Computed values

| Formula | Space group | System | Functional | Result |
|---|---|---|---|---|
| Mg2AsN3 | Cmc21 | Mo on As's site, in equilibrium with the phases into which the crystal would decompose | r2SCAN with HSE06 band edges | formation energy at the VBM for charge state +1 -0.98 eV; formation energy at the VBM for charge state 0 1.38 eV; formation energy at the VBM for charge state -1 5.28 eV |
| C3H10N2TeZn | Pbcm, #57 | (100) face, H-terminated, with CH2 beneath, from the bulk band edges | HSE | ionisation energy 4.37 eV |
| Sr4As2O | I4/mmm, #139 | (103) face, terminated by a half layer of Sr, with As beneath, from the bulk band edges | r2SCAN+rVV10 | ionisation energy 2.12 eV |
| bulk 2H-MoS2 | - | Si hopping between interstitial positions, neutral | r²SCAN | migration energy for two-dimensional diffusion in the (0 0 1) plane 0.81 eV; upper bound for the barrier height of long-range 3-D migration 2.47 eV |